Simulation summary

Crystal & Symmetry & Case & Method & Work of adhesion W_ad with SrTiO3(001) from a machine-learning potential (structure relaxed with that potential, not DFT) [J/m²] & Wetting ratio with the (001) surface of SrTiO3 predicted by a machine-learning force field on a geometry optimised by that force field and not by DFT \\
\hline
ordered W0.25Mo0.75Si2 & P4/mmm & partner: SrTiO3(001) & a learned potential, on a structure that it relaxed and DFT didn't & 1.28 & 0.24 \\